Calculated properties

[DFT (r2SCAN)] Pd5CdP in P4/mmm, neutral Cd vacancy (V_Cd), cell size N_atoms = 28: mean outward shift of the defect site's first shell of neighbours = -0.036 Å, largest shift of a host atom = 0.094 Å
[DFT (r2SCAN)] YPt4GaAl2 in R-3m, neutral Ga vacancy (V_Ga), cell size N_atoms = 32: mean outward shift of the defect site's first shell of neighbours = -0.064 Å, largest shift of a host atom = 0.193 Å